DFT results

[r²SCAN+rVV10] SbP2 (No. 12): average net Bader charge per Sb atom = 0.26 e, average net Bader charge per P atom = -0.13 e